[r²SCAN+U+rVV10] CoKO₂ (P2₁/c): shear modulus = 10 GPa, Young's modulus of elasticity = 29 GPa
[DFT-r2SCAN] TiNb4WSn2 (P-4m2): shear modulus = 29 GPa, Young's modulus of elasticity = 83 GPa
[a learned potential, harmonic, on a structure that the potential relaxed and DFT didn't] BeMo (Pmma): MLIP-predicted lowest ω_opt(Γ) (< 0 if imaginary) = -76 cm-1, highest Γ-point phonon frequency without LO-TO splitting (machine-learning potential) = 515 cm-1, lowest phonon frequency at cell-doubling wavevectors from a machine-learning potential (negative if imaginary) = -112 cm-1, most negative phonon frequency (MLIP, 0 if no imaginary modes) = -112 cm-1, highest phonon frequency from a machine-learned interatomic potential = 526 cm-1
[r²SCAN+rVV10] In2TeSe (R3m): net spin moment = 0.00 Bohr magnetons per atom